SCAN+rVV10 run on Bi2LaLi2Na [C2/m, monoclinic], neutral Na-site vacancy, calculated in a cell of 24 atoms finished: calculated max. energy gap near E_F = 0.438 eV, calculated highest occupied to lowest unoccupied eigenvalue gap = 0.000 eV
optB88-vdW run on W2MgO6 [Pmn21, orthorhombic], Sr dopant on a Mg site, 1 out of 4 finished: DOS within ~0.4 eV of E_F = 0.285 states/eV per atom
PET-OMat-S (machine-learned potential) run on ordered In0.2Ga0.8As [Cm, monoclinic] finished: lowest zone-center optical phonon frequency (negative if imaginary) = 49.57 cm^-1
PBEsol run on BaScZn2 [P4/mmm], (110) surface, 7.5 Å film finished: calculated energy gap = 0.00 eV